With SevenNet-0 (machine-learned potential), we obtain for Ta2SiC in P63/mmc a volume of 14.1 Å³/atom. With N12, we obtain for GaPS2Se2 in C2, no. 5 (same cell size and shape as InPS2Se2) an orientationally averaged electronic relative permittivity ε_r,∞ of 5.603 and a mean long-wavelength refractive index of 2.367. With PET-OMat-S (machine-learned potential), we obtain for ScGaAl2N4 in Cmmm, no. 65 (+1% (100) biaxial strain) a κ_l,avg (300 K) of 8.307 W/mK and a mean phonon thermal conductivity κ_ph at 300 K, excluding phonon-isotope scattering of 8.334 W/mK. Calculations on ScInAl2N4 in C2/m, no. 12 with optB88-vdW yield a calculated lowest direct band-gap energy E_dir of 2.124 eV. With DFT (r2SCAN), we obtain for cubic BaNbO3 a formation energy from the elements of -3.12 eV/atom. Calculations on Ba3P2 in P-3m1, no. 164 with DFT (PBEsol) (remark: doubtful: the gap is so narrow that the bands may be crossed or inverted) yield a calculated E_g of 0.14 eV. With optB88-vdW, we obtain for Zr4Ga2CN in P-3m1, no. 164 (remark: doubtful: it includes the strain energy of another functional's geometry) a formation energy from the elements of -1.08 eV/atom. Calculations on NbV2C in Cmcm, no. 63 with DFT (PBEsol) yield a minimum optical phonon frequency ω_min at the Γ point (imaginary modes negative) of 176.5 1/cm. With DFT (PBEsol), we obtain for B2 TiCo (remark: without LO-TO splitting) an ω_max(Γ) of 235 1/cm. With DFT (r2SCAN), we obtain for CsKBrI in R3m, no. 160 a volume of 46.6 Å³/atom. With hybrid DFT (HSE06), we obtain for Pt6GaSb in Fm-3m a minimum optical phonon frequency ω_min at the Γ point (imaginary modes negative) of -53.07 1/cm. With LDA+SOC, we obtain for NbMn4Al in F-43m, no. 216 a mean density of states in a window of roughly ±0.2 eV centred on E_F of 1.335 states/eV per atom, a maximum atom-resolved spin moment of 1.048 Bohr magnetons and a maximum magnitude of the site-projected orbital moment of 0.009 Bohr magnetons.